Computed values

Q: What does r²SCAN+rVV10 give for Fm-3m Al (111) on top of P-62m CaAgAs (10-10)?
A: The shortest nearest-neighbor distance across the interface is 2.54 Å and the interface dipole Δ is 0.406 eV.

Q: What does r²SCAN+rVV10 with HSE06 band edges give for Ag (111)/orthorhombic perovskite-structured SrSnO3 (001)?
A: The E_c − E_F at the interface is 0.387 eV.

Task: estimate the r²SCAN+rVV10 with HSE06 band edges result for R-3m CuGaO2(01-12) on P42/mnm TiO2(100).
Answer: barrier height for holes going from CuGaO2 to TiO2 1.77 eV and barrier height for electrons going from TiO2 to CuGaO2 0.840 eV

Q: What does r²SCAN+rVV10 with HSE06 band edges give for CuPd (110)/HfO2 (111) (baddeleyite type)?
A: The E_c − E_F at the interface is 2.23 eV.

Task: estimate the r²SCAN+rVV10 result for P-6m2 TaN (10-10) on top of P6_222 CrSi2 (10-10).
Answer: shortest nearest-neighbor distance across the interface 1.78 Å

Task: estimate the HSE06+SOC result for the SiGe (Ge content 68.75%)/Si heterojunction on Si0.40625Ge0.59375(001).
Answer: barrier height for electrons going from Si0.3125Ge0.6875 to Si -0.613 eV, barrier height for holes going from Si0.3125Ge0.6875 to Si 0.410 eV, calculated E_g(Si0.3125Ge0.6875) 0.935 eV and calculated E_g(Si) 0.732 eV

Q: What does r²SCAN+rVV10 with HSE06 band edges give for the Pm-3m BaNbO3 (100)/Pnnm CaCl2 (010) interface (remark: this method failed a lab check: a barrier's change between two metals on one substrate)?
A: The E_c − E_F at the interface is 1.76 eV and the E_F − E_v at the interface is 5.29 eV.

Task: estimate the r²SCAN+rVV10 result for bilayer FeCl2.
Answer: W_sep 0.206 J/m2, shear stiffness 11.0 GPa/nm and interlayer distance between facing atomic planes 3.08 Å